Calculations on Br on O's site in β-Ga2O3 [C2/m] (on the O site with 3 Ga neighbours at a mean 1.91 Å, net spin 0 μB at charge +3 and 1 μB at charge +2) with DD-r2SCAN (remark: one charge is never the lowest (negative U); one vibration describes it poorly; from an extrapolated curve; such values missed their lab check) yield a dimensionless Huang–Rhys coupling constant S for the defect relaxing in charge state +3 from its charge +2 geometry of 55.